Q: What does HSE06 give for an O vacancy with added NH near the interface of amorphous HfO$_2$ on amorphous InGa$_3$Zn$_2$O$_8$ (d$_{int}$ = 0.2 Å (in a-HfO$_2$, from interface #1)) (remark: one site in one model; the passivant doesn't stay bonded at the defect; includes a wider rearrangement of the stack; this method missed its lab check)?
A: The thermodynamic charge-state transition energy (+6/+5) measured from the valence band top of amorphous InGa$_3$Zn$_2$O$_8$ is 1.52 eV.

Q: What does r2SCAN give for In_i point defect near the interface of a-Al$_2$O$_3$ on a-InGa$_3$Zn$_2$O$_8$ (4.9 Å from interface 2 in a-Al$_2$O$_3$, bonded to 5 O for q = +3 and to 2 O for q = +1) (remark: one site in one model; one charge is only metastable; includes a wider rearrangement of the stack; the defect moves or rebonds away from this site; the same calculation in HSE06 missed its lab check)?
A: The thermodynamic charge-state transition energy (+3/+2) measured from the valence band top of amorphous InGa$_3$Zn$_2$O$_8$ is 2.28 eV, the thermodynamic charge-state transition energy (+3/+1) measured from the valence band top of amorphous InGa$_3$Zn$_2$O$_8$ is 2.19 eV and the thermodynamic charge-state transition energy (+2/+1) measured from the valence band top of amorphous InGa$_3$Zn$_2$O$_8$ is 2.09 eV.